{"formula": "silicon (100)-(2×1) surface, dimer dangling bonds each saturated by one H", "case": "reaction Si-H* + SiMe3Cl → Si-SiMe3* + HCl (ligand exchange on a hydrogen-ended surface), 1.18 nm² slab cell", "xc": "r2SCAN+rVV10", "remark": "not checked against measurements", "adsorption energy before reaction, E(adsorbed) − E(separated) [eV]": -0.29, "energy of reaction between isolated reactants and isolated products [eV]": 0.84, "pre-desorption reaction energy, from separated reactants to adsorbed products [eV]": 0.83, "energy of desorption of the gaseous product [eV]": 0.02}